With r²SCAN+rVV10, we obtain for a freestanding Hf0.5Zr0.5O2 membrane with (010) faces and 6 cation layers, derived from the monoclinic P21/c polymorph (alternating Hf/Zr layers, coverage of 1 NH3 per 27 Å² surface cell on each side) (remark: not checked against measurements) a σ_surf along the 5.11 Å cell vector (tension-positive convention) of -0.13 N/m, a surface stress perpendicular to the 5.11 Å cell edge (tensile positive) of 1.66 N/m and an abs. shear surface stress (along the 5.11 Å cell axis) of 1.21 N/m.